Simulation summary

According to HSE06+BSE, LiBrF6 (space group R-3m) has a lowest direct exciton binding energy of 2.493 eV and a lowest bright exciton energy of 2.482 eV.
At the rMS-RPBEl level, CoAu2SnIn (space group P3m1) (nonmagnetic calculation) shows an average DOS within approximately ±0.4 eV of the Fermi level of 0.734 states/eV per atom.
At the mTASK level, C6H12AgN2O8 (space group P-1) (pressurized to 2 GPa) (remark: doubtful: the average over energy may be far from the value at the Fermi level itself, and can even change the other way) shows an average DOS within approximately ±0.4 eV of the Fermi level of 0.097 states/eV per atom.
At the r²SCAN+rVV10 level, B2 TiPt (space group Pm-3m) shows a spectral reflectance at 589 nm of 36.38 %, an index of refraction n for 589 nm light of 1.506, an imaginary part of the refractive index at 589 nm of 1.786, an index of refraction n for 193 nm light of 1.614 and an imaginary part of the refractive index at 193 nm of 1.902.
At the PBEsol+DMFT level, TiFe4Zn (space group F-43m) (+1.6% (110) biaxial strain) shows a calculated VBM–CBM gap of 0.00 eV.
According to r2SCAN, Ba3Ni2O5 (space group Cmmm) has a D_calc of 6.306 g/cm³, a mean nearest-neighbour distance of 2.138 angstrom, a lattice constant a of 3.967 angstrom, a b of 21.62 angstrom, a c-axis lattice parameter of 3.742 angstrom and a mean radius of the first coordination shell around the barium site of 2.709 angstrom.
According to PBEsol, Ru3Co2Al5 (space group R-3m) has a spectral reflectance at 589 nm of 48.55 %, an index of refraction n for 589 nm light of 2.879, an imaginary part of the refractive index at 589 nm of 2.709, an index of refraction n for 193 nm light of 2.411 and an imaginary part of the refractive index at 193 nm of 1.828.
According to r2SCAN, Zr3Ga4 (space group Immm) has an average DOS within approximately ±0.2 eV of the Fermi level of 0.415 states/eV per atom.
According to PBEsol, Ti4IrAu (space group P4/mmm) (remark: doubtful: the average over energy may be far from the value at the Fermi level itself, and can even change the other way) has an average DOS within approximately ±0.2 eV of the Fermi level of 0.500 states/eV per atom.
According to r2SCAN, AlB3As4 (space group R3m) (+2% axial strain in the [1-100] direction) has a cell volume per atom of 16.1 Å^3/atom.
At the r2SCAN level, stannite Cu2MnGeSe4 shows a cell volume per atom of 22.3 Å^3/atom.
According to r2SCAN, CoNiIn12 (space group I4/mmm) has a lattice constant a of 6.341 angstrom, a c-axis lattice parameter of 16.13 angstrom, a D_calc of 7.657 g/cm³, a mean nearest-neighbour distance of 2.830 angstrom, a shortest In nearest-neighbour distance of 2.692 angstrom and a d_max from In to its first coordination shell of 3.392 angstrom.
At the SevenNet-l3i5 (machine-learned potential) level, Ti2Nb2CoAl7 (space group Imm2) (remark: without LO-TO splitting) shows a maximum zone-center phonon frequency (no LO-TO splitting) of 387 1/cm.
According to PET-OMat-S (machine-learned potential), GePb2C2Sn (space group I-4m2) (remark: without LO-TO splitting) has a maximum zone-center phonon frequency (no LO-TO splitting) of 538 1/cm.
According to r²SCAN+D3(BJ), Bi4Ge3O12 (space group I4/mmm) has a D_calc of 9.199 g/cm³, a mean nearest-neighbour distance of 1.996 angstrom, a lattice constant a of 3.698 angstrom, a c-axis lattice parameter of 32.88 angstrom and a mean radius of the first coordination shell around the germanium site of 1.871 angstrom. Measurements on Bi4Ge3O12 (I-43d) find a density of 7.13 g/cm³ (undoped).
At the LDA level, InGaMgO4 (space group R3m) (-1.6% biaxial strain in the (0001) plane) shows an average electron effective mass of 0.26 mₑ.